1. fully strained Al<sub>0.5</sub>Ga<sub>0.5</sub>N epilayer on GaN(0001), Ga atom (bonded to 4 N at 1.95 to 1.97 Å; 1.0 Å into the GaN from the interface at the Ga face (0001) of GaN) in a stack: HSE06 (remark: one small model of the interface; the alloy is an ordered stand-in) IAO atomic charge of gallium in the electronic ground state 0.85 e
2. cleavage of the SnH<sub>3</sub>–CF<sub>3</sub> bond in gas-phase SnH<sub>3</sub>(CF<sub>3</sub>): ωB97M-V//ωB97X-D3(BJ) (remark: not checked against measurements) bond dissociation energy at 0 K 2.90 eV
3. otherwise H-passivated (110) surface of Si, band of the P-H stretch of PH2 bonded to Si (2 modes per cell) at the reacting site after the step PH3(g) → PH2* + H* (at two bonded surface atoms (bare Si and bare Si)), slab model with a cell area of 1.3 nm²: r2SCAN+rVV10 (remark: not checked against measurements; this method's intensities are noisy on Si and Ge, and weak ones by twofold or more; the product may have lower forms) I<sub>IR</sub> per cell (E ⊥ surface) 0.8 km/mol
4. reaction Ir(hfac)(CO)* → Ir(hfac)* + CO* on Ir(111), hfac: hexafluoroacetylacetonate: rev-vdW-DF2 (remark: this method puts whole depositions too far uphill) reaction energy at infinite separation of the adsorbed species -0.08 eV
5. polar orthorhombic (Pca21) ZrO2 with Mg on 3.12% of the cation sites and Mo on 3.12% of the cation sites, stress-free, one quasi-random Zr30MgMoO64 cell: r2SCAN (remark: not checked against measurements) lattice constant a 5.286 Å, lattice parameter b 5.063 Å, lattice constant c 5.092 Å
6. AlTaNi<sub>2</sub> (space group Fm-3m), cell and coordinates from the r²SCAN meta-GGA: r2SCAN with spin–orbit coupling + Boltzmann transport with a constant mean free path (remark: the same calculation in r2SCAN missed its lab check; the lattice has imaginary phonons at 295 K in one or more functionals) ordinary Hall effect (OHE) coefficient at 295 K (weak field, negative for electrons) 2.79 ×10⁻¹⁰ m³/C
7. amorphous In-Ga oxide (In:Ga = 2:1), hydroxyl's H at interstitial H (charge -1; with two electrons trapped on metals): HSE06 on r2SCAN geometries (remark: such values missed their lab check, which had only other elements; a learned potential made the glass; some sites may ionize in a larger cell; some sites aren't minima in HSE06; some sites include a lasting rearrangement of the glass; most sites are probably less stable than at charge +1) arithmetic mean of the ²H C_Q magnitudes at 8 sites 0.217 MHz, smallest ²H NMR quadrupolar coupling magnitude C_Q in a set of 8 sites 0.157 MHz, ²H nuclear quadrupole coupling constant C_Q (absolute value, maximum over 8 sites) 0.299 MHz, 1σ width of the distribution of ²H quadrupolar coupling (C_Q) magnitudes over 8 sites 0.056 MHz
8. NO adsorbed on monolayer MoS<sub>2</sub> (freestanding), intact molecule, surface coverage 0.72 nm^-2: r2SCAN+rVV10 (remark: not checked against measurements) electronic adsorption energy ΔE<sub>ads</sub>, exothermic negative -0.13 eV
9. zinc-blende SiC (3C, F-43m) containing 4.5×10²⁰ Ge atoms/cm³ in place of 0.926% of the Si atoms, non-SOC calculation, ordered array of neutral impurities, host at its undoped r2SCAN lattice constants: r2SCAN (remark: not checked against measurements) v<sub>doped</sub>/v<sub>undoped</sub> (conduction band velocity, supercell folding corrected, at the filling level for one electron per dopant) 1, spectral weight of the unfolded conduction band at the level corresponding to one electron per dopant 100 %, Ge character of the conduction band at the Fermi level corresponding to one electron per dopant 0.7 %, host CB weight on the substitution site before doping (at E<sub>F</sub> for one electron per dopant) 0.6 %
10. H-elimination step cyclo[CCCH<sub>2</sub>CHCHCCHCH]* → cyclo[CCCHCHCCHCHCH]* + H* on an Rh(111) slab: optB88-vdW//rev-vdW-DF2 (remark: not checked against measurements) reaction energy at infinite separation of the adsorbed species -0.28 eV
11. amorphous SiO2 with 4.1 OH per nm², reaction O-H* + SiH2(NEt2)2 → O-SiH(NEt2)2* + H2 (SiH2(NEt2)2 = bis(diethylamino)silane), 1.45 nm² cell: r2SCAN+rVV10 (remark: not checked against measurements; one patch of a glass that a learned potential made; the slab has a lower form) reaction energy with the products still adsorbed, referenced to the separated reactants -2.04 eV, ΔE<sub>rxn</sub> (separated reactants → separated products) -1.98 eV, energy of desorption of the volatile product 0.06 eV
12. an O vacancy with added 2 F near the interface of amorphous Al2O3 on amorphous InGaZnO4, 1.2 Å into the amorphous Al2O3 from interface 1: r2SCAN (remark: one site in one model; includes a wider rearrangement of the stack; a lower structure may be missing; not checked against measurements) energy change on passivation, atoms exchanged with F<sub>2</sub> molecules, Fermi level at midgap of amorphous InGaZnO<sub>4</sub> (negative if exothermic) -4.89 eV, ΔE<sub>rxn</sub> for passivation from 2 HF releasing H<sub>2</sub> (exothermic negative), at mid-gap E<sub>F</sub> of amorphous InGaZnO<sub>4</sub> 0.75 eV